Calculated properties

r2SCAN+rVV10 run on O on the N site at the 180° domain boundary on the (11-20) plane in wurtzite GaN, the armchair inversion boundary, charge +1, one defect per 114 Å² of wall finished: shortest bond length of O at its most favourable position at the domain wall = 1.96 Å, AIM charge of O (Bader partitioning) at its optimal site at the domain wall = -1.36 e, minimum bond length at O in the domain where the defect is lowest in energy = 2.02 Å, Bader charge of O in its preferred domain = -1.35 e